Calculated properties

1. Sr4Hf3O10 (space group I4/mmm): HSE06 bulk modulus calculated with the HSE06 hybrid functional 152.1 GPa, shear modulus (HSE06) 91 GPa, E (HSE06) 227 GPa
2. monoclinic Cu$_{2}$CdSnTe$_{3}$S (space group Cm, no. 8): HSE06+D3 bulk modulus calculated with the HSE06 hybrid functional 59 GPa, shear modulus (HSE06) 22 GPa, E (HSE06) 58 GPa, Debye velocity 2.123 km s⁻¹, lowest shear modulus over all planes and directions 12.8 GPa